Calculations on ordered Hf0.875Zr0.125C (space group C2/m) (pressure: 2.5 GPa) with optB86b-vdW yield a DOS within ~0.4 eV of E_F of 0.143 states/eV per atom.